Simulation summary

[r²SCAN] RaCa6O(PO4)4 in R-3m: effective mass of electrons in the (001) plane = 0.61 m_0, me* along c = 0.56 m_0
[r²SCAN+rVV10] cesium cadmium chloride CsCd5Cl11 in C2/m: electron effective mass along [101] = 0.41 m_0, electron effective mass along [010] = 0.45 m_0, electron effective mass at 18° from [10−1] = 0.49 m_0
[r²SCAN+U+rVV10] lithium calcium manganese iodide Li2CaMnI6 in R3: effective mass of electrons in the (001) plane = 2.4 m_0, me* along c = 6.3 m_0
[r²SCAN] sodium actinium gold oxide NaAc4AuO8 in Cmmm: electron effective mass along a = 0.56 m_0, me* along c = 0.57 m_0
[r²SCAN+U+rVV10] RbZnCrCl6 in P312: effective mass of electrons in the (001) plane = 14 m_0, me* along c = 14 m_0
[r²SCAN] calcium niobium oxide CaNb2O4 in Pbcm: electron effective mass along [010] = 0.96 m_0, me* along c = 1.2 m_0, electron effective mass along a = 1.8 m_0
[r²SCAN+rVV10] Cs4AgBr2Cl in P2/m: electron effective mass along [101] = 0.47 m_0, electron effective mass along [010] = 0.56 m_0, electron effective mass along [10−1] = 2.1 m_0
[r²SCAN+U] Sr2YFe2GaO7 in Cc: electron effective mass along [010] = 0.51 m_0, electron effective mass at 2° from the c axis = 0.52 m_0, me* (2° from a*) = 0.63 m_0